First-principles data

| compound | system | theory | remark | log10 of the ZPE-corrected reverse rate constant in s⁻¹ at 125 °C | log10 of the ZPE-corrected reverse rate constant in s⁻¹ at 400 °C |
|---|---|---|---|---|---|
| ordinary Si-Si bond close to the interface of SiO2 with Si0.5Ge0.5(001) coherently strained to Si | 1.6 Å into the Si0.5Ge0.5 from interface 1, total charge 0, reaction: Si-Si + HF → Si-F + H-Si | HISS + transition-state theory with a kT/h prefactor | one path at one site in one model; the products have a lower arrangement; not checked against measurements | -9.6 | -0.2 |
| Si₂O≡Si• defect at the SiO2/Si0.75Ge0.25(001) interface, Si0.75Ge0.25 pseudomorphic to Si | 0.7 Å into the Si0.75Ge0.25 from interface 2, total charge 0, reaction: Si-H + H′2 → Si-H′ + HH′ | HISS + transition-state theory with a kT/h prefactor | one path at one site in one model; the products have a lower arrangement; the same calculation in HSE06 missed its lab check | -5.9 | 2.0 |
| a Si dangling bond (backed by three O) near the interface of SiO2 on Si(001) (model 2) | 2.6 Å into the amorphous SiO2 from interface 1, total charge 0, reaction: Si• + H2 → Si-H + H | HISS + transition-state theory with a kT/h prefactor | one path at one site in one model; the products have a lower arrangement; the same calculation in HSE06 missed its lab check | 8.9 | 10.8 |
| unsaturated As bond with As, Ga and In back-bonds, one each, near the interface of Al2O3 on As-terminated In0.5Ga0.5As(001) | 1.3 Å into the In0.5Ga0.5As from interface 1, the upper As-terminated (001) face of In0.5Ga0.5As against Al2O3, total charge 0, reaction: As-H + H2O → As-OH + H2 | r2SCAN+rVV10 + transition-state theory with a kT/h prefactor | one path at one site in one model; an end point may not be fully relaxed; more than one step, with one saddle converged; the path dips below its end; not checked against measurements | -1.8 | 4.4 |
| regular O atom near the a-Al2O3/a-InGaZnO4 interface | 0.4 Å into the amorphous Al2O3 from interface 2, total charge +1, reaction: O-H → H on another O, sought towards the channel's middle | HISS + transition-state theory with a kT/h prefactor | one path at one site in one model; not checked against measurements | 2.3 | 6.9 |
| a Si dangling bond (backed by two C and one N) near the interface of nitrided SiO2 on 4H-SiC(11-20) | 0.6 Å into the 4H-SiC from interface 2, total charge 0, reaction: Si• + H2O → Si-OH + H | r2SCAN + transition-state theory with a kT/h prefactor | one path at one site in one model; the bonds that change differ from those named; an end point may not be fully relaxed; not checked against measurements | 2.2 | 6.8 |
| •Ga≡N3 defect near the Al2O3/Al0.25Ga0.75N(0001) interface | 0.9 Å into the Al0.25Ga0.75N from interface 1, the Ga face, (0001), of Al0.25Ga0.75N against Al2O3, total charge 0, reaction: Ga• + NH3 → Ga-NH2 + H | LC-ωPBE + transition-state theory with a kT/h prefactor | one path at one site in one model; the released atom ends up bonded, not free; not checked against measurements | 7.4 | 9.9 |
| V_O defect in the interface region of a-Al2O3 on a-SiO2 | 2.6 Å into the amorphous Al2O3 from interface 1, total charge +1, reaction: H in the O vacancy → the vacancy + H on a nearby anion | HSE06 + transition-state theory with a kT/h prefactor | one path at one site in one model; the products have a lower arrangement; not checked against measurements | 7.3 | 9.8 |
| regular Si-N bond near the interface of Si3N4 on Si(001) | 0.5 Å into the Si from interface 1, total charge 0, reaction: Si-N + H2O → Si-OH + H-N | HSE06 + transition-state theory with a kT/h prefactor | one path at one site in one model; not checked against measurements | 4.1 | 8.0 |
| regular O atom near the a-Al2O3/a-In3GaZn2O8 interface | 3.9 Å into the amorphous In3GaZn2O8 from interface 1, total charge +1, reaction: O-H → H on another O, sought towards the channel's middle | r2SCAN + transition-state theory with a kT/h prefactor | one path at one site in one model; may include a change elsewhere in the stack; the products have a lower arrangement; not checked against measurements | 9.2 | 11.0 |
| O vacancy near the interface of orthorhombic Hf0.5Zr0.5O2(100) on amorphous SiO2 | 0.3 Å into the orthorhombic Hf0.5Zr0.5O2 from interface 1, total charge 0, reaction: the O vacancy + H2 → 2 H on its cations | HISS + transition-state theory with a kT/h prefactor | one path at one site in one model; the bonds that change differ from those named; not checked against measurements | -9.1 | 0.1 |
| dangling bond on an N atom bonded to three Ga, near the Al2O3–GaN(0001) interface | 1.0 Å into the GaN from interface 2, the N face, (000-1), of GaN against Al2O3, total charge 0, reaction: N• + H2 → N-H + H | r2SCAN + transition-state theory with a kT/h prefactor | one path at one site in one model; not checked against measurements | 7.0 | 9.6 |
| near-interface Ga dangling bond with three N back-bonds at Si3N4 on both polar faces of Al0.25Ga0.75N | 0.6 Å into the Al0.25Ga0.75N from interface 1, the metal face, (0001), of Al0.25Ga0.75N against Si3N4, total charge 0, reaction: Ga• + H2O → Ga-OH + H | RPBE + transition-state theory with a kT/h prefactor | one path at one site in one model; the bonds that change differ from those named; a higher saddle may be missing; the products have a lower arrangement; not checked against measurements | 3.5 | 7.5 |
| regular O atom near the interface of amorphous Al2O3 on β-Ga2O3(-201) | 3.1 Å into the amorphous Al2O3 from interface 1, total charge +1, reaction: O-H → H on another O, sought towards the channel's middle | r2SCAN + transition-state theory with a kT/h prefactor | one path at one site in one model; not checked against measurements | 10.2 | 11.6 |
| near-interface Ge dangling bond backed by three Ge, GeO2 on Ge(001) | 0.9 Å into the Ge from interface 1, total charge 0, reaction: Ge-H + H2O → Ge-OH + H2 | RPBE + transition-state theory with a kT/h prefactor | one path at one site in one model; the products have a lower arrangement; not checked against measurements | 4.1 | 8.0 |
| V_O defect in the interface region of a-HfO2 on a-InGaZnO4 | 0.0 Å into the amorphous HfO2 from interface 1, total charge +1, reaction: H in the O vacancy → the vacancy + H on a nearby anion | HSE06 + transition-state theory with a kT/h prefactor | one path at one site in one model; an end point may not be fully relaxed; may include a change elsewhere in the stack; more than one step, with one saddle converged; not checked against measurements | -2.2 | 4.2 |
| Ge dangling bond bonded to two Si atoms and one Ge atom near the interface between SiO2 and fully relaxed Si0.25Ge0.75(001) | 1.4 Å into the Si0.25Ge0.75 from interface 1, total charge +1, reaction: Ge-H + H in a bond of the channel → bare Ge + H2 | HISS + transition-state theory with a kT/h prefactor | one path at one site in one model; the same calculation in HSE06 missed its lab check | 1.5 | 6.4 |
| V_O defect in the interface region of a-HfO2 on a-InGaZn4O7 | 2.7 Å into the amorphous InGaZn4O7 from interface 1, total charge 0, reaction: the O vacancy + H2 → 2 H on its cations | r2SCAN+rVV10 + transition-state theory with a kT/h prefactor | one path at one site in one model; may include a change elsewhere in the stack; a lower spin state wasn't relaxed; not checked against measurements | 0.9 | 6.0 |
| Si dangling bond (back-bonded to two Ge and one O) near the HfO2/SiO2/Si0.75Ge0.25(001) interface with Si0.75Ge0.25 strained to Si | 0.4 Å into the Si0.75Ge0.25 from interface 4, the lower (001) face of Si0.75Ge0.25 against SiO2, total charge 0, reaction: Si-H + H2O → Si-OH + H2 | HISS + transition-state theory with a kT/h prefactor | one path at one site in one model; more than one step, with one saddle converged; the products have a lower arrangement; not checked against measurements | -6.8 | 1.5 |
| regular gallium-oxygen bond near the interface of amorphous Al2O3 on amorphous InGa3Zn2O8 | 0.9 Å into the amorphous InGa3Zn2O8 from interface 2, total charge 0, reaction: Ga-O + H2O → Ga-OH + H-O | HSE06 + transition-state theory with a kT/h prefactor | one path at one site in one model; not checked against measurements | 3.1 | 7.3 |
| N vacancy near the Si3N4/GaN interface, polar faces of GaN | 6.0 Å into the GaN from interface 2, the N face, (000-1), of GaN against Si3N4, total charge +2, reaction: H in the N vacancy → the vacancy + H on a nearby anion | HISS + transition-state theory with a kT/h prefactor | one path at one site in one model; the products have a lower arrangement; not checked against measurements | -2.6 | 4.0 |
| V_O defect in the interface region of a-Al2O3 on a-InGaZn4O7 | 1.4 Å into the amorphous InGaZn4O7 from interface 2, total charge +1, reaction: H in the O vacancy → the vacancy + H on a nearby anion | r2SCAN + transition-state theory with a kT/h prefactor | one path at one site in one model; the products have a lower arrangement; not checked against measurements | 5.6 | 8.8 |
| near-interface Ga dangling bond with three N back-bonds at SiO2 on both polar faces of Al0.25Ga0.75N | 0.6 Å into the Al0.25Ga0.75N from interface 1, the metal face, (0001), of Al0.25Ga0.75N against SiO2, total charge 0, reaction: Ga• + HCl → Ga-Cl + H | r2SCAN + transition-state theory with a kT/h prefactor | one path at one site in one model; the released atom ends up bonded, not free; an end point may not be fully relaxed; may include a change elsewhere in the stack; more than one step, with one saddle converged; not checked against measurements | 4.0 | 7.9 |
| V_O defect in the interface region of a-HfO2 on a-In3GaZn2O8 | 0.0 Å into the amorphous HfO2 from interface 2, total charge 0, reaction: the O vacancy + H2 → 2 H on its cations | HSE06 + transition-state theory with a kT/h prefactor | one path at one site in one model; may include a change elsewhere in the stack; not checked against measurements | 3.3 | 7.4 |
| Ga dangling bond (two Sb and one O neighbours) near the interface of Al2O3 on Ga-terminated GaSb(001) | 0.2 Å into the GaSb from interface 1, the upper cation-terminated (001) face of GaSb against Al2O3, total charge 0, reaction: Ga• + H2 → Ga-H + H | LC-ωPBE + transition-state theory with a kT/h prefactor | one path at one site in one model; the released atom ends up bonded, not free; the products have a lower arrangement; not checked against measurements | -7.1 | 1.3 |
| O vacancy near the interface of orthorhombic Hf0.5Zr0.5O2(100) on amorphous Al2O3 | 0.0 Å into the amorphous Al2O3 from interface 1, total charge 0, reaction: among the atoms of the O vacancy + H2, a step that breaks Al-H and Al-H and forms Zr-H and Hf-H | RPBE + transition-state theory with a kT/h prefactor | one path at one site in one model; a more direct path may be much lower; a higher saddle may be missing; more than one step, with one saddle converged; the products have a lower arrangement; not checked against measurements | 2.9 | 7.2 |
| Ga dangling bond (two As and one O neighbours) near the interface of Al2O3 on Ga-terminated GaAs(001) | 0.8 Å into the GaAs from interface 1, the upper cation-terminated (001) face of GaAs against Al2O3, total charge 0, reaction: Ga• + H2O → Ga-OH + H | LC-ωPBE + transition-state theory with a kT/h prefactor | one path at one site in one model; the released atom ends up bonded, not free; an end point may not be fully relaxed; more than one step, with one saddle converged; the products have a lower arrangement; not checked against measurements | 8.0 | 10.2 |
| a Si dangling bond (backed by two N and one O) near the interface of Si4O5N2 on Si(001) | 4.1 Å into the amorphous Si4O5N2 from interface 1, total charge 0, reaction: Si-Cl + H2O → Si-OH + HCl | HSE06 + transition-state theory with a kT/h prefactor | one path at one site in one model; an end point may not be fully relaxed; not checked against measurements | 2.5 | 7.0 |
| regular Al-Sn bond near the interface of amorphous Al2O3 on SnO(001) | 0.7 Å into the SnO from interface 1, total charge 0, reaction: Al-Sn + H2 → Al-H + H-Sn | HISS + transition-state theory with a kT/h prefactor | one path at one site in one model; not checked against measurements | 8.5 | 10.6 |
| V_O defect in the interface region of a-HfO2 on a-Al2O3 | 0.9 Å into the amorphous Al2O3 from interface 1, total charge +2, reaction: H in the O vacancy + H on a nearby anion → the vacancy + H2 | HSE06 + transition-state theory with a kT/h prefactor | one path at one site in one model; not checked against measurements | -14.2 | -2.9 |
| near-interface Ge dangling bond backed by three Ge, Al2O3 on Ge(001) | 0.7 Å into the Ge from interface 1, the upper (001) face of Ge against Al2O3, total charge +1, reaction: among the atoms of Ge-H + H in a bond of the channel, a step that breaks Ge-Ge, Ge-H, Ge-O and Ge-H and forms Ge-Ge, Ge-O and O-H | r2SCAN + transition-state theory with a kT/h prefactor | one path at one site in one model; a more direct path may be much lower; more than one step, with one saddle converged; not checked against measurements | -7.3 | 1.2 |
| Si DB with three Si nearest neighbours near the interface of Si(001)/SiO2/HfO2 | 0.4 Å into the Si from interface 1, the upper (001) face of Si against SiO2, total charge +1, reaction: Si-H + H on an anion → bare Si + H2 | HSE06 + transition-state theory with a kT/h prefactor | one path at one site in one model; the products have a lower arrangement; this method missed its lab check | 2.9 | 7.2 |